First-principles data

Compound, Symmetry, Functional, Bulk modulus [GPa]
Y3Ir3Sn, Cmcm, r²SCAN, 121
Cs2TeS2, No. 36, r2SCAN+rVV10, 17
CsK3LaBi3S8, No. 166, r2SCAN+rVV10, 43
KCa8Cu7F32, No. 65, r2SCAN+U, 63
W42Tc6Si11, No. 6, r²SCAN, 291
Hf2TiO6, No. 14, r2SCAN+U, 168
BPO4NH3, No. 1, r2SCAN+D4, 43
NaSr4GdYAl(BO3)6, No. 1, r²SCAN, 92
RhTi23O48, No. 8, r2SCAN+U, 197
Pt4CuAl, Cm, r²SCAN, 234
ZrGa2Al, P-3m1, r²SCAN, 105
La3Ni2Cu9, Immm, r²SCAN, 92